Calculated properties

We ran r²SCAN+U on Cs2VF4 [I4/mmm] and found that its F_vib(50 K) is 35 meV atom⁻¹, its F_vib(100 K) is 31 meV atom⁻¹, its F_vib(200 K) is 11 meV atom⁻¹, its F_vib(298 K) is -18 meV atom⁻¹, its F_vib(600 K) is -150 meV atom⁻¹ and its F_vib(1000 K) is -384 meV atom⁻¹.

When Ba4Cu2O7 [P21/c] is calculated with DFT-HSE06, the optical permittivity ε_opt is 5.00, the refraction index is 2.24, the double refraction is 0.075, the reflectance R (hν < E_g) is 0.146 and the electronic dipole polarizability is 28.5 Å³ per formula unit.

We ran r²SCAN+U on Ca2Mo3O8 [P-1] and found that its volume per atom is 13.4 A^3/atom.

When boron carbide [Cm] is calculated with DFT-r2SCAN, the mass-specific isochoric heat capacity at 298 K is 0.927 J/g·K.